Calculated properties

## α-cristobalite SiO2(101) with 4.9 single silanols per nm², band of the Si-O stretch of OH bonded to Si (mixed with the symmetric N-C stretch of CH3 bonded to N; the higher in wavenumber of 2 such; 2 modes per cell) at the reacting site after the step O-H* + Mo(NMe2)4 → O-Mo(NMe2)3* + HNMe2, 1.6 nm² cell
rev-vdW-DF2 results
remark: not checked against measurements; the product may have lower forms
IR band intensity per simulation cell (electric field along the surface normal): 120 km/mol